Within r2SCAN meta-GGA, CoAl (cobalt aluminide) (space group Pm3̄m) (compressed along the [100] axis, cell otherwise free to relax) (remark: run without spin, though a magnetic state lies lower at the highest stress; past the first instability in r2SCAN) is found to have a compressive load per unit instantaneous area at 8% axial shortening of 31.7 GPa, a compressive load per unit instantaneous area at 10% axial shortening of 42.6 GPa, a compressive load per unit instantaneous area at 12% axial shortening of 55.3 GPa, a compressive load per unit instantaneous area at 14% axial shortening of 69.4 GPa, a compressive load per unit instantaneous area at 16% axial shortening of 85.2 GPa and a compressive load per unit instantaneous area at 18% axial shortening of 102.6 GPa.
Within RPBE, Al₃Sc (scandium trialuminide) (space group Pm3̄m) (L1_2 structure, uniaxial compression along [110], all other stress components relaxed) (remark: past the first instability in r2SCAN) is found to have a compressive load per unit instantaneous area at 30% axial shortening of 188.7 GPa.
GeTe (space group R3m) (polar rhombohedral structure, in compression along [0001], other stresses relaxed) was studied in r2SCAN meta-GGA (remark: past the first instability in r2SCAN), where its compressive load per unit instantaneous area at 8% axial shortening equals 3.07 GPa, its compressive load per unit instantaneous area at 10% axial shortening equals 4.10 GPa, its compressive load per unit instantaneous area at 12% axial shortening equals 5.00 GPa, its compressive load per unit instantaneous area at 14% axial shortening equals 5.37 GPa, its compressive load per unit instantaneous area at 16% axial shortening equals 6.02 GPa and its compressive load per unit instantaneous area at 18% axial shortening equals 6.32 GPa.
Within DFT (PBEsol), Ga₂O₃ (gallium oxide) (space group C2/m) (β-Ga₂O₃-type cell with a longest and b shortest, β = 104°, compressive strain applied along [001], otherwise stress-free) is found to have a compressive load per unit instantaneous area at 0.8% axial shortening of 1.71 GPa, a compressive load per unit instantaneous area at 2% axial shortening of 4.38 GPa, a compressive load per unit instantaneous area at 4% axial shortening of 8.79 GPa, a compressive load per unit instantaneous area at 6% axial shortening of 13.4 GPa, a compressive load per unit instantaneous area at 8% axial shortening of 18.1 GPa and a compressive load per unit instantaneous area at 10% axial shortening of 23.3 GPa.
TiSi2 (space group Fddd) (C54 structure, axes b < a < c, in compression along [100], other stresses relaxed) was studied in DFT (PBEsol) (remark: past the first instability in r2SCAN), where its compressive load per unit instantaneous area at 12% axial shortening equals 63.5 GPa, its compressive load per unit instantaneous area at 14% axial shortening equals 76.4 GPa and its compressive load per unit instantaneous area at 14.5% axial shortening equals 76.8 GPa.